Computed values

When the reaction RhCl(PF3)2* + B* → Rh(PF3)2* + BCl* on Rh(211) precovered with 11.2 B per nm² (1.78 nm² cell) is calculated with r2SCAN+rVV10//rev-vdW-DF2 (remark: the same calculation in rev-vdW-DF2 missed its lab check on clean surfaces' barriers; the clean surface was searched harder than the layer; the slab's lower magnetic state isn't used; the clean surface's cell may differ in width), the difference in gas-referenced transition-state energy between the covered and clean surfaces (covered − clean) is 0.75 eV.
We ran r2SCAN on bismuth substituting for silicon (BiSi) in nickel disilicide (Fm-3m) (chemical-potential range limited by precipitation of the pure elements or by vacancies forming spontaneously, without other compounds as competing phases) (remark: not checked against measurements) and found that its solution energy of Bi under Ni-rich conditions, relative to bulk Bi is 3.07 eV and its solution energy of Bi under Si-rich conditions, relative to bulk Bi is 3.23 eV.
When an O atom (bonded to 2 Ga and 1 Zn; 2.78 Å from the defect) at an O vacancy holding two H (charge 0; as two H on metals; the missing O was bonded to 2 Ga and 1 Zn; nearest metals Zn at 1.7 Å, Ga at 2.3 Å, Ga at 2.3 Å, Zn at 3.4 Å and Ga at 3.4 Å) in amorphous gallium zinc oxide with an atomic Ga:Zn ratio of 1:2 is calculated with HSE06 on r2SCAN geometries (remark: such values missed their lab check; a learned potential made the glass), the electric quadrupole coupling constant C_Q of the O-17 nucleus is 5.15 MHz.
When an O vacancy near the interface of orthorhombic Hf0.5Zr0.5O2(100) on amorphous SiO2 (1.8 Å into the amorphous SiO2 from interface 1, total charge 0, reaction: Si-Si + HF → Si-F + H-Si) is calculated with r2SCAN+rVV10 + transition-state theory with a kT/h prefactor (remark: one path at one site in one model; an end point may not be fully relaxed; may include a change elsewhere in the stack; not checked against measurements), the log10 of the zero-point-energy-corrected forward reaction frequency in Hz (s⁻¹) at 125 °C is -6.7 and the log10 of the zero-point-energy-corrected forward reaction frequency in Hz (s⁻¹) at 400 °C is 1.6.
We ran transition-state theory on HSE06-D3(BJ)//r2SCAN+rVV10 with a ωB97M-V cluster correction on the etch step (*Ge)SiH2F + HCl(g) → *GeH + SiH2ClF(g) (HCl breaking the last Si-Ge back bond) on Ge(111) with a monolayer of H (one on each outermost Ge atom) (in-plane cell area of 1.25 nm²) (remark: r2SCAN+rVV10 missed its lab check on barriers) and found that its log₁₀[r(1 Torr, 25 °C)/s⁻¹] for reaction from the gas phase (r per free site) is -17.5, its log₁₀[r(1 Torr, 250 °C)/s⁻¹] for reaction from the gas phase (r per free site) is -9.0, its log₁₀[r(1 Torr, 600 °C)/s⁻¹] for reaction from the gas phase (r per free site) is -4.4, its log₁₀ of the surface reaction rate constant k (s⁻¹) from the adsorbed state at 25 °C is -11.7 and its log₁₀ of the surface reaction rate constant k (s⁻¹) from the adsorbed state at 250 °C is -1.9.
When Y,V-codoped polar orthorhombic ZrO2 (Pca2₁) with 6.25% Y and 6.25% V on the cation sites (0 GPa, Zr28Y2V2O64 quasirandom supercell, single configuration, single domain, 1-axis on the long axis, 3-axis on the polarization vector as defined from cubic fluorite) is calculated with PBEsol (remark: not checked against measurements), the elastic stiffness coefficient c44 (Voigt notation) is 67 GPa, the elastic stiffness coefficient c55 (Voigt notation) is 58 GPa and the elastic stiffness coefficient c66 (Voigt notation) is 71 GPa.
When boron substituting for carbon neighboring boron substituting for silicon (BC–BSi) in beta-silicon carbide (3C polytype, charge -1, spin 1/2, about C3v symmetry, nucleus: C with 1 B at 1.70 Å and 3 Si at 1.89 to 1.90 Å, 2.93 Å from the atom with the most spin, mean of 3 alike) is calculated with HSE06, the isotropic HFCC for ¹³C is 13.4 MHz, the ¹³C anisotropic hyperfine parameter b (A∥ = a + 2b) is 4.74 MHz, the atomic spin population (Voronoi partitioning) is 0.044 electrons, the s-orbital spin population in the atom's PAW sphere is 0.003 electrons and the net p-electron spin within the atom's projector augmented-wave sphere is 0.022 electrons.
We ran PBEsol on the band of the antisymmetric La-O stretch of O bonded to three La and Si (2 modes per cell) at the reacting site after the step SiMe3(NMe2) → SiMe3* + NMe2* on bare hexagonal La2O3(0001) (simulation cell of 1.2 nm²) (remark: the product may have lower forms) and found that its average length of the bonds undergoing the stretching vibration is 2.633 angstrom.
We ran HSE06 on interstitial Cr in ceria (CeO2) (Fm-3m) (remark: this charge state isn't settled) and found that its minimum Cr–O interatomic distance in charge state +6 is 1.64 angstrom.
When the reaction Ru(CH3)Cp(CO)2* → RuCp(CO)2* + CH3* on Ru(0001) precovered with 7.5 NH per nm² (A = 1.59 nm²) is calculated with harmonic transition-state theory on rev-vdW-DF2 (remark: this method missed its lab check on clean surfaces' barriers; the layer has a lower arrangement that the search missed; may be too fast, as any rise to the separated fragments isn't counted), the log10 of the rate constant of the forward reaction in s⁻¹ at 200 °C is 2.3, the log10 of the rate constant of the forward reaction in s⁻¹ at 300 °C is 4.1, the log10 of the rate constant of the forward reaction in s⁻¹ at 400 °C is 5.4 and the log10 of the reactive sticking probability at 300 °C, assuming no blocking by the layer is 0.0.
We ran DD-PBE0 on HSE06 geometries on Mn on Ga's site next to interstitial N in wurtzite GaN (P63mc) (charge 0, spin 5/2, about C1 symmetry, nucleus: Ga with 4 N at 1.85 to 1.92 Å, 3.62 Å from the atom with the most spin) (remark: a state with opposed spins is lower; not HSE06's ground state) and found that its nuclear quadrupole coupling constant (NQCC) of gallium-69 is 24.2 MHz and its atomic spin population (Voronoi partitioning) is -0.011 electrons.
When a rhodium interstitial (Rh_i) in hafnium mononitride (Fm-3m) is calculated with PBEsol on r2SCAN geometries (remark: not checked against measurements; it pushes an atom of N off its site), the E_sol(Rh) vs. bulk Rh is 8.57 eV.
We ran rev-vdW-DF2 on an ordered monolayer of the thiol C4H10S (R-SH → RS* + H*, R = butyl, H* on a surface anion) on bare (100) surface of MgO (molecular coverage 3.79 nm⁻², 1 per periodic cell) (remark: not checked against measurements; protons moved, so the layer isn't quite the equation's product) and found that its energy of reaction per attached molecule starting from the unfunctionalised substrate and the gas (negative if downhill) is -0.73 eV and its areal reaction energy ΔE/A (uncoated surface and gas as reference, ΔE < 0 favorable) is -2.7 eV/nm².
We ran HSE06 on silicon on the hafnium site neighboring a missing hafnium atom (SiHf–VHf) in hafnon (hafnium orthosilicate) (charge -1, spin 1/2, about C1 symmetry, nucleus: O with 1 Si at 1.70 Å and 1 Hf at 2.36 Å, with the most spin) and found that its ¹⁷O HFC principal value A_ii (lowest in magnitude) is 87.8 MHz, its ¹⁷O HFC principal value A_ii (second largest in magnitude) is 91.0 MHz, its ¹⁷O HFC principal value A_ii (greatest in magnitude) is -301 MHz and its A_iso^core(¹⁷O) is 110 MHz.
When an In atom (bonded to 5 O; to 6 O without the defect; 3.55 Å from the defect) at interstitial H (charge -1; as a hydroxyl; nearest metals Zn at 2.5 Å, In at 2.7 Å, Zn at 2.7 Å, Zn at 2.8 Å and In at 3.1 Å) in amorphous multicomponent oxide with In, Ga and Zn cations in a mole ratio of 2:1:3 is calculated with HSE06 on r2SCAN geometries (remark: such values missed their lab check, which had only other elements; a learned potential made the glass; metals trap two of the electrons, and in HSE06 such forms are almost never as stable as charge +1; includes a lasting rearrangement of the glass; the sign means little, as η is near 1), the QCC C_Q for In-115 is -234 MHz.
When the reaction Si2H5* → SiH2* + SiH3* (decomposition of an adsorbed fragment; the group's SiH3 moves to a surface Si atom that is three or more bonds from its site, and its Si atom bonds to a surface Si atom that is two bonds from its site) at the two atoms of one dimer (Si-Si2H5 and Si-H) on Si(001) 2×1 surface without co-adsorbates (surface supercell of 2.36 nm²) is calculated with transition-state theory on rev-vdW-DF2//r2SCAN+rVV10 (remark: r2SCAN+rVV10 missed its lab check on barriers; a state with two lone dangling bonds may have a lower, spin-polarized form; other bonds change too; the reference surface relaxed to a lower form), the common logarithm of the reaction rate constant over the barrier (s⁻¹) at T = 400 °C is 2.6, the common logarithm of the reaction rate constant over the barrier (s⁻¹) at T = 600 °C is 4.9, the common logarithm of the reaction rate constant over the barrier (s⁻¹) at T = 800 °C is 6.3 and the common logarithm of the reaction rate constant over the barrier (s⁻¹) at T = 1000 °C is 7.3.